Simulation summary

Within DD-PBE0 on HSE06 geometries, S on O's site next to Zr on Hf's site in monoclinic HfO2 in P21/c (charge +1, spin 1/2, on the O site with 3 Hf at a mean 2.08 Å, about C1 symmetry, nucleus: Zr with 6 O at 2.04 to 2.23 Å and 1 S at 2.89 Å, part of the defect, 2.89 Å from the atom with the most spin) (remark: this charge is never the stable one) is found to have a C_Q(⁹¹Zr) of -50.7 MHz and a net spin within the atom's Voronoi cell of 0.024 electrons.

An In atom (neighbours O at 2.04, 2.12, 2.15, 2.16, 2.21 and 2.61 Å; nearest metal Ga at 3.03 Å; 4.93 Å from the defect) at an O vacancy holding one H (charge 0; as H on metal; the missing O was bonded to 2 Ga and 1 Zn; nearest metals Zn at 1.7 Å, Ga at 1.9 Å, Ga at 1.9 Å, Ga at 3.1 Å and Zn at 3.3 Å) in amorphous In-Ga-Zn oxide (In:Ga:Zn = 1:2:1) was studied in LAK on r2SCAN geometries (remark: a learned potential made the glass; it may ionize in a larger cell; this form is never the stable one in HSE06), where its integrated s spin density within the atom's PAW sphere equals 0.007 electrons, its p-orbital spin population in the atom's PAW sphere equals 0.003 electrons and its on-site d spin population (PAW sphere) equals 0.001 electrons.

An O atom (bonded to 2 In, 1 Ga and 1 Zn; 3.03 Å from the defect) at an O vacancy holding one H (charge -1; as H on metal; the missing O was bonded to 1 In, 1 Ga and 1 Zn; nearest metals Ga at 1.5 Å, In at 1.8 Å, Zn at 2.1 Å, In at 3.6 Å and In at 3.6 Å) in amorphous In-Ga-Zn oxide (In:Ga:Zn = 2:1:1) was studied in HSE06 on r2SCAN geometries (remark: such values missed their lab check; a learned potential made the glass; it may ionize in a larger cell; metals trap two of the electrons, and in HSE06 such forms are almost never as stable as charge +1), where its ¹⁷O quadrupolar coupling constant C_Q equals -0.68 MHz.

Within r2SCAN+rVV10, Nb_Zn in ordered Mg0.5Zn0.5Se in #115 (ordered phase of the alloy) is found to have a Bader charge of the Nb atom in charge state +3 of 1.80 e, a Bader charge of the Nb atom in charge state +2 of 1.66 e, a Bader charge of the Nb atom in charge state +1 of 1.47 e and a Bader charge of the Nb atom in charge state 0 of 1.19 e.

Within r²SCAN, an O atom (bonded to 4 Zn; 3.35 Å from the defect) at an O vacancy (charge +2; the missing O was bonded to 1 Ga and 2 Zn; nearest metals Ga at 1.8 Å, Zn at 2.1 Å, Zn at 2.5 Å, Zn at 3.2 Å and Zn at 3.6 Å) in amorphous Ga-Zn oxide (Ga:Zn = 1:5) (remark: such values missed their lab check; a learned potential made the glass) is found to have a ¹⁷O quadrupolar coupling constant C_Q of 2.49 MHz and an electric-field-gradient (EFG) asymmetry η of 0.89.

Within r2SCAN on PBEsol geometries, randomly placed As atoms on Ru sites in Ru in P63/mmc (3.1 per 100 lattice sites) is found to have a density of states at the Fermi level of 0.76 states/(eV atom).

Al(CH3)Cl adsorbed on Al-terminated Al3Ta(110) precovered with 9.3 C per nm² (1.4 nm² cell) was studied in rev-vdW-DF2 (remark: the surface itself rearranges; the layer rearranges into a higher form than its reference, and a lower one may exist; an adsorbed state may be short-lived; the layer has a lower arrangement that the search missed; the search may have missed a lower arrangement of the layer; may include a further rebuilding of the surface), where its d(Al_ads–Ta_surf), shortest equals 2.74 Å, its d(Cl_ads–Al_surf), shortest equals 2.35 Å, its aluminum–carbon bond length in the adsorbate equals 1.96 Å, its carbon–hydrogen bond length in the adsorbate equals 1.10 Å and its aluminum–chlorine bond length in the adsorbate equals 2.52 Å.

Within PBEsol ΔSCF on r2SCAN geometries, the Zn_Ga–H_i pair in GaAs (charge 0, atom: As with 1 H at 1.52 Å and 3 Ga at 2.46 Å, 1.5 Å from the defect) (remark: such values missed their lab check; one k-point can split like atoms by about 0.3 eV) is found to have an As 3d BE shift vs. pristine crystal of 0.47 eV.

Within r²SCAN, an O atom (bonded to 1 In, 2 Ga and 1 Zn; 3.37 Å from the defect) at interstitial H (charge -1; as a hydroxyl; nearest metals Ga at 2.4 Å, In at 2.7 Å, Ga at 3.0 Å, Ga at 3.3 Å and Ga at 3.4 Å) in amorphous indium gallium zinc oxide with an atomic ratio of In:Ga:Zn = 1:4:1 (remark: not checked against measurements; a learned potential made the glass; metals trap two of the electrons, and in HSE06 such forms are almost never as stable as charge +1; includes a lasting rearrangement of the glass; without the cell's charged background, about 0.2 eV higher per unit of positive charge; with the core hole its sign may differ) is found to have an initial-state O 1s core-level shift (CLS) from the mean O binding energy in the defect-free film of 0.05 eV and an initial-state O 1s core-level binding energy shift relative to the same atom in the defect-free structure of 0.09 eV.

Within HSE06 ΔSCF, an O atom (bonded to 1 H at 0.96 Å, 1 Zn at 1.92 Å and 1 In at 2.19 Å; bonded to the added H; 5.9 Å into the amorphous InGaZn4O7 from the interface) at Sn on Zn's site with added H (charge +1; 6.2 Å into the amorphous InGaZn4O7 from the interface) in a stack of amorphous Al2O3 on an amorphous InGaZn4O7 substrate (remark: atoms' shifts narrowly missed their lab check; one small model of the interface; includes a wider rearrangement of the stack) is found to have an O 1s CLS vs. mean BE inside defect-free a-InGaZn4O7 of 1.82 eV.

The etch step F2(g) → F (on 1 O) + F (on 1 Ti) (F2 breaking its F-F bond) on clean anatase TiO2(101) surface (1.16 nm² slab model) was studied in r2SCAN+rVV10 (remark: so low a frequency is only rough), where its TS imag. freq. (lower limit) equals 80 cm-1.

Tc_Al in α-Al2O3 in #167 (charge +3, spin 1/2, about C1 symmetry, nucleus: Al with 6 O at 1.81 to 2.08 Å, 3.61 Å from the atom with the most spin) was studied in DD-PBE0 on HSE06 geometries (remark: the isotropic part lacks core polarization), where its ²⁷Al Fermi contact coupling A_iso equals 4.17 MHz and its ²⁷Al anisotropic hyperfine constant b (A∥ = a + 2b) equals 1.19 MHz.

An O atom (bonded to 2 In and 1 Ga at 1.81 to 2.11 Å) (the lower in coupling of 2 such) in amorphous indium gallium zinc oxide with an atomic ratio of In:Ga:Zn = 10:1:1 (melt-quench model no. 5, without defects) was studied in r2SCAN with semicore states (remark: such values missed their lab check; a learned potential made the glass), where its ¹⁷O quadrupolar coupling constant C_Q equals 4.12 MHz.

restructured clean m-ZrO2(001) after adsorption of 5.6 HF molecules per nm² (A = 1.07 nm² per surface cell) was studied in r2SCAN+rVV10 (remark: a rebuilt layer, which a real surface needn't reach; from a provisional projection), where its bond-averaged H-O ICOHP for added H atoms with O coordination number 1 equals -9.19 eV and its mean H-O bond order (ICOBI) for added H bonded to 1 O equals 0.75.

Within r2SCAN+rVV10, a surface Pt atom (bonded to 9 Pt, and to Mo of the adsorbate; 0.1 Å above the adsorbate-free surface's top heavy atom) beside the adsorbed product of the step MoOCl4 → MoOCl3* + Cl* on bare Pt(111) (coverage 0.94 per nm²) (remark: the program warned about the relaxation's electronic state; the product may have lower forms) is found to have a minimum bond distance r_min(Pt–Pt) of 2.72 Å, a largest bonded Pt–Pt distance of 2.85 Å and a surface–adsorbate Pt–Mo bond length of 2.51 Å.

P_i in InP (spin state with total moment 0 μB for defect charge +3 and 1 μB for defect charge +2) was studied in DD-r2SCAN (remark: one charge is never the lowest (negative U)), where its triple donor level (+2/+3) above E_v equals 0.19 eV and its triple donor level (+2/+3) below E_c equals 1.29 eV.